Computed values

Compound  System  Method  Remark  Result
a-In–Ga–Zn–O with cation ratio In:Ga:Zn = 2:2:1  Ga atom (bonded to 5 O at 1.87 to 1.96 Å), pristine, quenched model 1  LAK on r2SCAN geometries  such values missed their lab check; a learned potential made the glass  quadrupole coupling C_Q of ⁷¹Ga 20.0 MHz
dissociative electron attachment to gas-phase CHF=CH forming C₂HF⁻ + H  parent molecule: 2-fluorovinyl radical  B2GP-PLYP-D3(BJ)//ωB97X-D3(BJ)  not checked against measurements  thermochemical threshold energy at 0 K 2.26 eV